| Formula | System | Theory | Remark | Shortest distance across the vacancy, Ga-Ga (charge state +3) [Å] |
|---|---|---|---|---|
| N vacancy near the interface of Si3N4 on the polar faces of GaN | 6.0 Å into the GaN from interface 2, the N face, (000-1), of GaN against Si3N4, at a site bonded to 4 Ga | HSE06 | one site in one model | 3.85 |